{"formula": "SrGe2Br6", "sg": "No. 12", "xc": "DD-RSH-CAM", "calculated smallest direct gap [eV]": 4.186}
{"formula": "La2O2Se", "sg": "No. 164", "case": "at 0.5 gigapascals", "xc": "HSEsol", "calculated smallest direct gap [eV]": 3.549}